AlN constrained to the flat-layered hexagonal structure and containing 18.8% Zn on a cation basis plus compensating V_N on 6.25% of the N sublattice, zero external stress, random alloy modelled by one Al39Zn9N45 SQS / r2SCAN (remark: not checked against measurements) / energy relative to the wurtzite phase 179.6 meV per formula unit
polar orthorhombic (Pca21) HfO2 with In on 3.12% of the cation sites and Ta on 3.12% of the cation sites, stress-free, one quasi-random Hf30InTaO64 cell / LDA / mean static permittivity (at fixed strain) 21.3 / static permittivity along the long axis a (at fixed strain) 19.2 / static permittivity along b (at fixed strain) 23.6 / static permittivity along the polar axis c (at fixed strain) 21.1